Simulation summary

nickel monosilicide (Pnma, #62), H_i migration, H at the maximum of the energy profile for [010] diffusion, with 2 Ni and 1 Si as neighbors by r2SCAN -> d_min(H-Ni) 1.53 Å, d_min(H-Si) 1.78 Å, distance between the H atom and the closest Ni site of the perfect lattice 1.34 Å, H jump distance 2.08 Å